At the r2SCAN level, the (010) face of kullerudite (nickel diselenide) (outermost layer Se, subsurface Ni) shows a sphere-integrated magnetic moment of the topmost nickel atoms of 1.11 μB.

At the r2SCAN level, the (100) surface of Fe2CoGe (space group F-43m) (ending in half a plane of FeGe over FeCo) shows a sphere-integrated magnetic moment of the topmost iron atoms of 3.07 μB and a sphere-integrated magnetic moment of the topmost cobalt atoms of 1.56 μB.

At the r2SCAN level, Ru2Y7Te2(010) (space group Imm2, no. 44) (outermost layer a half layer of YTe2, subsurface Y) shows a sphere-integrated magnetic moment of the topmost yttrium atoms of 0.23 μB.

According to r2SCAN, Al12Co7(010) (space group P-1, no. 2) (outermost layer a half layer of CoAl2, subsurface CoAl) has a sphere-integrated magnetic moment of the topmost cobalt atoms of 1.00 μB.

At the r²SCAN+U level, K2Co(HPO3)2·2H2O(20-1) (space group C2/m, no. 12) (outermost layer K, subsurface O) shows a sphere-integrated magnetic moment of the topmost cobalt atoms of 2.63 μB.

According to r²SCAN+U, thortveitite-type dimanganese diphosphate(110) (outermost layer 2 O, subsurface Mn) has a sphere-integrated magnetic moment of the topmost manganese atoms of 4.14 μB.

According to r²SCAN+U, NiPbF6(10-11) (space group R-3, no. 148) (outermost layer a half layer of Ni, subsurface F) has a sphere-integrated magnetic moment of the topmost nickel atoms of 1.70 μB.

According to r2SCAN, the (11-20) surface of Cu3MgFe2O8 (space group R-3m) (ending in half a plane of Cu2O4 over CuMgFe2O4) has a sphere-integrated magnetic moment of the topmost copper atoms of 0.11 μB and a sphere-integrated magnetic moment of the topmost iron atoms of 3.38 μB.